Calculated properties

GaInSc2N4 (R3m) / AM05 / calculated E_gap: 0.93 eV
zinc hexafluorostannate (ZnSnF6) (P312) / HSE06 / calculated E_gap: 6.24 eV